Calculated properties

Compound, Space group, Method, Result
orthorhombic CuTa2O6 (copper(II) tantalate), Pmmm, HSE06 hybrid DFT, largest sphere-integrated Cu moment magnitude 0.75 μ_B
Nb4MoSe9S, R3m, HSE06 hybrid DFT, largest sphere-integrated Nb moment magnitude 0.59 μ_B
trigonal CuTlIO6, P312, HSE06 hybrid DFT, largest sphere-integrated Cu moment magnitude 0.77 μ_B
orthorhombic NbUO5, P2221, HSE06 hybrid DFT, largest sphere-integrated U moment magnitude 0.86 μ_B